Calculated properties

We ran DFT (PBEsol) on alpha-BaHfP₂O₈ and found that its calculated smallest direct gap is 5.043 eV.